Compound; Symmetry; System; Theory; Result; expt.
tetrataenite (NiFe); -; (110)-oriented surface, 5.2 Å slab; WC; "average DOS within approximately ±0.2 eV of the Fermi level 1.029 states/eV per atom; spin polarization P close to the Fermi level -56.62 %; largest single-site spin moment (m_max) 2.915 μB"; -
Sb4SeTe5(010) surface; #12; 8.5 Å slab; HSE; EA 4.00 eV; -
Ni2GaAs(100) surface; #31; 5.1 Å slab; GGA-PBEsol; average DOS within approximately ±0.2 eV of the Fermi level 0.659 states/eV per atom; -
scheelite-type zirconium silicate(101) surface; -; 12.9 Å slab; GGA-PBEsol; calculated band gap 3.62 eV; bulk ZrSiO4 (body-centred tetragonal, I41/amd): band gap = 6.5 eV (approximate)